{"formula": "Ba,W-codoped polar orthorhombic Hf0.5Zr0.5O2 (Pca2₁) with 6.25% Ba and 6.25% W on the cation sites", "case": "zero external stress, random alloy modelled by one Hf14Zr14Ba2W2O64 SQS", "xc": "LDA", "one third of the trace of the static dielectric tensor at fixed strain": 27.3, "clamped static relative permittivity along a (long axis)": 23.3, "b-axis static k value at fixed strain": 31.1, "κ along the polar axis c (static, fixed strain)": 27.5}
{"formula": "carbon-doped polar orthorhombic ZrO2 (space group Pca2_1), C on 1.56% of anion sites, compensating V_O on 1.56% of O sites", "case": "σ = 0, Zr32CO62 supercell", "xc": "PBEsol", "one third of the trace of the static dielectric tensor at fixed strain": 28.7, "clamped static relative permittivity along a (long axis)": 22.6, "b-axis static k value at fixed strain": 31.1, "κ along the polar axis c (static, fixed strain)": 32.3}
{"formula": "perovskite cell of 8 SrZrO3 units with co-substitution of 1 Zr by Al and 1 O by F", "case": "most stable configuration found, fully relaxed, P1 symmetry, pseudocubic a ≤ b ≤ c, clamped single-domain values at 0 K", "xc": "PBEsol", "remark": "the same calculation in r2SCAN+rVV10 missed its lab check; the cell is polar, so this may be a frozen ferroelectric's response", "average static dielectric constant": 35.2, "static dielectric constant along a": 33.3, "static dielectric tensor component ε_bb": 32.6, "static k value in the c direction": 39.8}
{"formula": "monoclinic P21/c Hf0.25Zr0.75O2 doped with 3.12% Ti on the cation sites", "case": "zero external stress, random alloy modelled by one Zr24Hf7TiO64 SQS", "xc": "PBEsol", "one third of the trace of the static dielectric tensor at fixed strain": 20.7, "lowest principal low-frequency permittivity at constant strain, electronic plus ionic": 16.7, "intermediate principal value of the clamped static dielectric tensor": 21.6, "largest principal low-frequency dielectric constant, clamped (fixed strain)": 23.8}
{"formula": "Gd–Si co-doped polar o-phase Hf0.5Zr0.5O2 (Pca2_1) with Gd on 6.25% and Si on 3.12% of cation sites, compensated by vacancies on 1.56% of O sites", "case": "zero external stress, random alloy modelled by one Zr15Hf14Gd2SiO63 SQS", "xc": "PBEsol", "one third of the trace of the static dielectric tensor at fixed strain": 25.8, "clamped static relative permittivity along a (long axis)": 21.7, "b-axis static k value at fixed strain": 27.4, "κ along the polar axis c (static, fixed strain)": 28.1}
{"formula": "monoclinic (P21/c) HfO2 with Al on 3.12% of the cation sites and P on 3.12% of the cation sites", "case": "stress-free, one quasi-random Hf30AlPO64 cell", "xc": "LDA", "one third of the trace of the static dielectric tensor at fixed strain": 17.5, "lowest principal low-frequency permittivity at constant strain, electronic plus ionic": 14.9, "intermediate principal value of the clamped static dielectric tensor": 18.2, "largest principal low-frequency dielectric constant, clamped (fixed strain)": 19.6}
{"formula": "gallium-doped Hf0.75Zr0.25O2 in the polar Pca2_1 phase, Ga on 12.5% of cation sites with compensating V_O on 3.12% of O sites", "case": "zero external stress, random alloy modelled by one Hf21Zr7Ga4O62 SQS", "xc": "r2SCAN+rVV10", "one third of the trace of the static dielectric tensor at fixed strain": 22.9, "clamped static relative permittivity along a (long axis)": 19.1, "b-axis static k value at fixed strain": 23.7, "κ along the polar axis c (static, fixed strain)": 26.0}
{"formula": "polar Pca2₁ phase of HfO2 with 12.5 cat.% V and N on 6.25% of anion sites", "case": "zero external stress, random alloy modelled by one Hf28V4O60N4 SQS", "xc": "r2SCAN+rVV10", "one third of the trace of the static dielectric tensor at fixed strain": 25.5, "clamped static relative permittivity along a (long axis)": 19.6, "b-axis static k value at fixed strain": 28.2, "κ along the polar axis c (static, fixed strain)": 28.7}
{"formula": "potassium-doped Hf0.5Zr0.5O2 in the polar Pca2_1 phase, K on 6.25% of cation sites with compensating V_O on 4.69% of O sites", "case": "zero external stress, random alloy modelled by one Hf15Zr15K2O61 SQS", "xc": "r²SCAN", "remark": "a more distorted form of the stress-free polar phase is lower", "one third of the trace of the static dielectric tensor at fixed strain": 22.9, "clamped static relative permittivity along a (long axis)": 20.7, "b-axis static k value at fixed strain": 23.5, "κ along the polar axis c (static, fixed strain)": 24.5}
{"formula": "Sc,W-codoped polar orthorhombic HfO2 (Pca2₁) with 12.5% Sc and 6.25% W on the cation sites", "case": "zero external stress, random alloy modelled by one Hf26Sc4W2O64 SQS", "xc": "r²SCAN", "one third of the trace of the static dielectric tensor at fixed strain": 23.3, "clamped static relative permittivity along a (long axis)": 19.7, "b-axis static k value at fixed strain": 25.8, "κ along the polar axis c (static, fixed strain)": 24.4}
{"formula": "SrHfO3 perovskite with 2 In on Hf sites and 1 oxygen vacancy per 8 f.u.", "case": "most stable configuration found, fully relaxed, Pm symmetry, pseudocubic a ≤ b ≤ c, clamped single-domain values at 0 K", "xc": "PBEsol", "remark": "the same calculation in r2SCAN+rVV10 missed its lab check", "average static dielectric constant": 25.4, "static dielectric constant along a": 28.1, "static dielectric tensor component ε_bb": 24.0, "static k value in the c direction": 24.1}
{"formula": "Ca,Mo-codoped polar orthorhombic HfO2 (Pca2₁) with 3.12% Ca and 3.12% Mo on the cation sites", "case": "zero external stress, random alloy modelled by one Hf30CaMoO64 SQS", "xc": "LDA", "one third of the trace of the static dielectric tensor at fixed strain": 22.2, "clamped static relative permittivity along a (long axis)": 20.1, "b-axis static k value at fixed strain": 24.3, "κ along the polar axis c (static, fixed strain)": 22.1}
{"formula": "thulium-doped ZrO2 in the polar Pca2_1 phase, Tm on 6.25% of cation sites with compensating V_O on 1.56% of O sites", "case": "zero external stress, random alloy modelled by one Zr30Tm2O63 SQS", "xc": "r2SCAN+rVV10", "one third of the trace of the static dielectric tensor at fixed strain": 25.1, "clamped static relative permittivity along a (long axis)": 21.1, "b-axis static k value at fixed strain": 26.2, "κ along the polar axis c (static, fixed strain)": 28.0}
{"formula": "polar orthorhombic (Pca21) ZrO2 with Ba on 3.12% of the cation sites and Mo on 3.12% of the cation sites", "case": "stress-free, one quasi-random Zr30BaMoO64 cell", "xc": "LDA", "one third of the trace of the static dielectric tensor at fixed strain": 27.2, "clamped static relative permittivity along a (long axis)": 23.3, "b-axis static k value at fixed strain": 29.8, "κ along the polar axis c (static, fixed strain)": 28.5}
{"formula": "perovskite cell of 8 BaTiO3 units with co-substitution of 4 Ba by Sr and 4 Ti by Hf", "case": "one quasi-random atomic arrangement, lattice vectors frozen at their stress-free values, symmetry P1, pseudo-cubic axes a, b, c from shortest to longest, one domain at 0 K", "xc": "LDA", "remark": "the same calculation in r2SCAN+rVV10 missed its lab check; the cell is polar, so this may be a frozen ferroelectric's response", "average static dielectric constant": 56.9, "static dielectric constant along a": 56.8, "static dielectric tensor component ε_bb": 61.8, "static k value in the c direction": 52.2}
{"formula": "silicon and cerium co-doped tetragonal-phase Hf0.5Zr0.5O2 (P42/nmc), at 6.25% and 6.25% of cation sites, respectively", "case": "zero external stress, random alloy modelled by one Hf14Zr14Si2Ce2O64 SQS", "xc": "r2SCAN+rVV10", "remark": "this method missed its lab check; the tetragonal cell is distorted, and is tetragonal only on average; the cell is held, and may deform if free; linear only in small fields; functionals disagree widely", "one third of the trace of the static dielectric tensor at fixed strain": 35.5, "lowest principal low-frequency permittivity at constant strain, electronic plus ionic": 19.4, "intermediate principal value of the clamped static dielectric tensor": 40.4, "largest principal low-frequency dielectric constant, clamped (fixed strain)": 46.6}
{"formula": "perovskite cell of 8 SrZrO3 units with co-substitution of 1 Zr by Y and 1 O by F", "case": "most stable configuration found, fully relaxed, P1 symmetry, pseudocubic a ≤ b ≤ c, clamped single-domain values at 0 K", "xc": "LDA", "remark": "the same calculation in r2SCAN+rVV10 missed its lab check; the cell is polar, so this may be a frozen ferroelectric's response", "average static dielectric constant": 30.7, "static dielectric constant along a": 34.9, "static dielectric tensor component ε_bb": 28.5, "static k value in the c direction": 28.6}
{"formula": "P21/c monoclinic phase of Hf0.5Zr0.5O2 with Ho dopants at 12.5% of cation sites and charge-neutralizing O vacancies at 3.12% of sites", "case": "zero external stress, random alloy modelled by one Hf14Zr14Ho4O62 SQS", "xc": "PBEsol", "one third of the trace of the static dielectric tensor at fixed strain": 19.0, "lowest principal low-frequency permittivity at constant strain, electronic plus ionic": 16.4, "intermediate principal value of the clamped static dielectric tensor": 19.4, "largest principal low-frequency dielectric constant, clamped (fixed strain)": 21.3}
{"formula": "perovskite (BaZrO3)_8 containing 4 substitutional Hf at Zr positions", "case": "single quasirandom supercell, lattice fixed at its zero-stress parameters, P42/mmc phase, a ≤ b ≤ c in pseudocubic notation, single-domain state at 0 K", "xc": "r2SCAN+rVV10 with PBEsol's Born charges and ε∞", "remark": "this method missed its lab check", "average static dielectric constant": 41.4, "static dielectric constant along a": 41.4, "static dielectric tensor component ε_bb": 41.4, "static k value in the c direction": 41.5}
{"formula": "magnesium and niobium co-doped tetragonal-phase Hf0.5Zr0.5O2 (P42/nmc), at 6.25% and 12.5% of cation sites, respectively", "case": "zero external stress, random alloy modelled by one Hf13Zr13Nb4Mg2O64 SQS", "xc": "r2SCAN+rVV10", "remark": "this method missed its lab check; the tetragonal cell is distorted, and is tetragonal only on average", "one third of the trace of the static dielectric tensor at fixed strain": 44.4, "lowest principal low-frequency permittivity at constant strain, electronic plus ionic": 19.1, "intermediate principal value of the clamped static dielectric tensor": 49.8, "largest principal low-frequency dielectric constant, clamped (fixed strain)": 64.3}
{"formula": "monoclinic P21/c HfO2 co-doped with La (3.12%) and V (3.12%) on the cation sublattice", "case": "zero external stress, random alloy modelled by one Hf30LaVO64 SQS", "xc": "PBEsol", "one third of the trace of the static dielectric tensor at fixed strain": 20.5, "lowest principal low-frequency permittivity at constant strain, electronic plus ionic": 16.2, "intermediate principal value of the clamped static dielectric tensor": 21.6, "largest principal low-frequency dielectric constant, clamped (fixed strain)": 23.6}
{"formula": "monoclinic (P21/c) HfO2 with Sr on 3.12% of the cation sites, compensating vacancies on 1.56% of the O sites and uncompensated vacancies on 1.56% of the O sites", "case": "stress-free, one quasi-random Hf31SrO62 cell", "xc": "PBEsol", "remark": "not checked against measurements", "one third of the trace of the static dielectric tensor at fixed strain": 18.5, "mean optical dielectric constant": 5.11, "lowest principal low-frequency permittivity at constant strain, electronic plus ionic": 15.2, "intermediate principal value of the clamped static dielectric tensor": 19.3, "largest principal low-frequency dielectric constant, clamped (fixed strain)": 20.9}
{"formula": "perovskite-type BaTiO3/BaZrO3 superlattice with (001) interfaces", "case": "3 and 1 cation planes in turn, stress-free, space group Pmc21, pseudocubic axes a ≤ b, single domain at 0 K and fixed strain", "xc": "r2SCAN+rVV10 with PBEsol's Born charges and ε∞", "remark": "this method missed its lab check; the cell is polar, so this may be a frozen ferroelectric's response", "average static dielectric constant": 46.9, "static permittivity ε_⊥ perpendicular to the layers": 85.3, "static dielectric constant along a": 27.7, "static dielectric tensor component ε_bb": 27.7, "static k value in the c direction": 85.3}
{"formula": "yttrium-doped Hf0.25Zr0.75O2 in the polar Pca2_1 phase, Y on 6.25% of cation sites with compensating V_O on 1.56% of O sites", "case": "zero external stress, random alloy modelled by one Zr23Hf7Y2O63 SQS", "xc": "LDA", "one third of the trace of the static dielectric tensor at fixed strain": 23.9, "clamped static relative permittivity along a (long axis)": 20.6, "b-axis static k value at fixed strain": 25.3, "κ along the polar axis c (static, fixed strain)": 25.8}
{"formula": "polar orthorhombic (Pca21) HfO2 with Al on 6.25% of the cation sites and Mo on 3.12% of the cation sites", "case": "stress-free, one quasi-random Hf29Al2MoO64 cell", "xc": "LDA", "one third of the trace of the static dielectric tensor at fixed strain": 22.5, "clamped static relative permittivity along a (long axis)": 19.0, "b-axis static k value at fixed strain": 24.8, "κ along the polar axis c (static, fixed strain)": 23.6}
{"formula": "strontium-doped Hf0.5Zr0.5O2 in the polar Pca2_1 phase, Sr on 6.25% of cation sites with compensating V_O on 3.12% of O sites", "case": "(001) thin film under +2% biaxial strain, one quasirandom Hf15Zr15Sr2O62 supercell", "xc": "LDA", "remark": "not checked against measurements", "one third of the trace of the static dielectric tensor at fixed strain": 25.0, "low-frequency dielectric constant along the growth direction at constant strain": 26.1, "mean optical dielectric constant": 5.19, "clamped static relative permittivity along a (long axis)": 22.3, "b-axis static k value at fixed strain": 26.6, "κ along the polar axis c (static, fixed strain)": 26.1}
{"formula": "rock-salt CaO with 8 Ba for Ca in 16 formula units", "case": "one quasi-random cell, stress-free, space group P1, pseudocubic axes a ≤ b ≤ c, single domain at 0 K and fixed strain", "xc": "LDA", "remark": "the same calculation in r2SCAN+rVV10 missed its lab check", "average static dielectric constant": 24.2, "static dielectric constant along a": 24.1, "static dielectric tensor component ε_bb": 29.4, "static k value in the c direction": 19.2}
{"formula": "perovskite BaZrO3 with 2 Hf for Zr in 8 formula units", "case": "one quasi-random cell, stress-free, space group Cmcm, pseudocubic axes a ≤ b ≤ c, single domain at 0 K and fixed strain", "xc": "r2SCAN+rVV10 with PBEsol's Born charges and ε∞", "remark": "this method missed its lab check; its symmetry isn't settled", "average static dielectric constant": 45.5, "static dielectric constant along a": 45.4, "static dielectric tensor component ε_bb": 45.4, "static k value in the c direction": 45.6}
{"formula": "polar orthorhombic (Pca21) HfO2 with Al on 6.25% of the cation sites, Gd on 6.25% of the cation sites and compensating vacancies on 3.12% of the O sites", "case": "stress-free, one quasi-random Hf28Al2Gd2O62 cell", "xc": "r2SCAN+rVV10", "remark": "the polar phase is strongly distorted", "one third of the trace of the static dielectric tensor at fixed strain": 28.2, "clamped static relative permittivity along a (long axis)": 19.3, "b-axis static k value at fixed strain": 29.6, "κ along the polar axis c (static, fixed strain)": 35.6}
{"formula": "polar orthorhombic (Pca21) ZrO2 with N on 3.12% of the anion sites and Cl on 3.12% of the anion sites", "case": "stress-free, Zr32O60N2Cl2 cell", "xc": "r2SCAN+rVV10", "one third of the trace of the static dielectric tensor at fixed strain": 25.8, "clamped static relative permittivity along a (long axis)": 22.3, "b-axis static k value at fixed strain": 26.9, "κ along the polar axis c (static, fixed strain)": 28.2}
{"formula": "aluminum-doped Hf0.25Zr0.75O2 in the polar Pca2_1 phase, Al on 6.25% of cation sites with compensating V_O on 1.56% of O sites", "case": "zero external stress, random alloy modelled by one Zr23Hf7Al2O63 SQS", "xc": "HSE06", "one third of the trace of the static dielectric tensor at fixed strain": 26.6, "clamped static relative permittivity along a (long axis)": 20.2, "b-axis static k value at fixed strain": 27.1, "κ along the polar axis c (static, fixed strain)": 32.6}
{"formula": "polar orthorhombic (Pca21) Hf0.75Zr0.25O2 with Ti on 6.25% of the cation sites", "case": "stress-free, one quasi-random Hf23Zr7Ti2O64 cell", "xc": "HSE06", "one third of the trace of the static dielectric tensor at fixed strain": 24.2, "clamped static relative permittivity along a (long axis)": 20.7, "b-axis static k value at fixed strain": 26.1, "κ along the polar axis c (static, fixed strain)": 25.7}